DFT results

Crystal	Symmetry	System	Method	Remark	Static permittivity	observed
layered hexagonal AlN	P63/mmc	+1.5% biaxial strain in the (10-10) plane	PBEsol	-	36.1	unstrained AlN (2H, P63mc): static permittivity 8.5
monoclinic lithium carbonate	-	(001)-plane biaxial strain: +2.4%	PBEsol	-	5.9	unstrained Li2CO3 (C2/c): static permittivity 4.9 (291 K, at 200 kHz)
SrCa2F6	I4/mmm, #139	+2% biaxial strain parallel to (001), zero out-of-plane strain	PBE	-	10.4	-
ZrHfO4	R-3m	on the lattice of ZrTiO4	PBEsol	-	25.8	Hf0.5Zr0.5O2 (alloy, mixed orthorhombic/tetragonal): static permittivity 36 (298 K, 10 nm ALD film, oxygen-rich (10 s ozone dose), 1 kHz, zero bias, small-signal capacitance)
cubic rubidium cadmium trifluoride	Pm-3m, #221	-	r²SCAN	-	11.9	-
Zn4SnSiO8	F-43m	-	PBE	doubtful	16.5	-
MoSSe	P63mc	+2.25% biaxial strain in the (0001) plane	PBE+D3(BJ)	-	14.4	-
YInN2	R-3m, #166	at 4.5 gigapascals	PBEsol	-	32.8	-